Computed values

Formula & Space group & System & Method & Calculated electronic band gap [eV] & observed \\
\hline
Sr$_2$PbTiO$_6$ & P4mm & - & rSCAN & 1.21 & - \\
BiCuSeO & P4/nmm & at 7.5 GPa & HSE06 & 1.30 & BiCuSeO (ZrSiCuAs type, P4/nmm) at ambient pressure: band gap = 0.82 eV \\
wurtzite beryllium telluride & - & -1.5% biaxial strain in the (0001) plane & HSEsol & 2.79 & unstrained BeTe (zinc blende, F-43m): band gap = 2.8 eV (300 K, indirect, optical reflection) \\
AlPS$_4$ (aluminum thiophosphate) & - & 2D form, on the lattice of CrPS4 & HSE06 & 3.20 & - \\